We ran r²SCAN on RuAl2 (I4/mmm) (-2.25% uniaxial strain along [110]) (remark: without LO-TO splitting) and found that its highest optical phonon frequency at Γ is 457 cm^-1.

We ran GGA-PBEsol on Pt5Au (P4/mmm) (remark: without LO-TO splitting) and found that its highest optical phonon frequency at Γ is 190 cm^-1.

When MgYAu2Zn2 (P-3m1) is calculated with HSE12s (remark: without LO-TO splitting), the highest optical phonon frequency at Γ is 234 cm^-1.

We ran GGA-PBEsol on PtCu3 (C2/m) (on the lattice of PtAu3) (remark: without LO-TO splitting) and found that its highest optical phonon frequency at Γ is 114 cm^-1.

When TaIrSi (F-43m) ((001) in-plane biaxial strain of -2.25%) is calculated with GGA-PBEsol (remark: without LO-TO splitting), the highest optical phonon frequency at Γ is 310 cm^-1.

When MnIn (P6/mmm) (uniaxial [11-20] strain of +1%) is calculated with SevenNet-0 (machine-learned potential) (remark: without LO-TO splitting), the highest optical phonon frequency at Γ is 240 cm^-1.

We ran GGA-PBEsol on Ta2ZrC2Si (I4mm) (remark: without LO-TO splitting) and found that its highest optical phonon frequency at Γ is 643 cm^-1.

When RuWCN (Amm2) is calculated with SevenNet-0 (machine-learned potential) (remark: without LO-TO splitting), the highest optical phonon frequency at Γ is 672 cm^-1.

When chalcopyrite zinc tin nitride (I-42d) is calculated with PET-OMat-S (machine-learned potential) (remark: without LO-TO splitting), the highest optical phonon frequency at Γ is 622 cm^-1.

When TaNi (Cmcm) is calculated with HSE12s (remark: without LO-TO splitting), the highest optical phonon frequency at Γ is 290 cm^-1.

When Al2NP (R3m) is calculated with PET-OMat-S (machine-learned potential) (remark: without LO-TO splitting), the highest optical phonon frequency at Γ is 631 cm^-1.

We ran PET-MAD-S 1.6+D3(BJ) (machine-learned potential) on Mg2TaN3 (C2/m) (remark: without LO-TO splitting) and found that its highest optical phonon frequency at Γ is 761 cm^-1.

When ordered LiCl0.5Br0.5 (P-4m2) (at 0.5 GPa) is calculated with r²SCAN (remark: without LO-TO splitting), the highest optical phonon frequency at Γ is 391 cm^-1.

We ran PET-OMat-S (machine-learned potential) on TaPt3Zn2 (P4/mmm) (on the lattice of VPt3Zn2) (remark: without LO-TO splitting) and found that its highest optical phonon frequency at Γ is 223 cm^-1.

When KCs2F3 (I4/mmm) is calculated with GGA-PBEsol (remark: without LO-TO splitting), the highest optical phonon frequency at Γ is 280 cm^-1.

When SrCd2O3 (Cmmm) is calculated with GGA-PBEsol (remark: doubtful: two programs disagree under PBEsol; without LO-TO splitting), the highest optical phonon frequency at Γ is 560 cm^-1.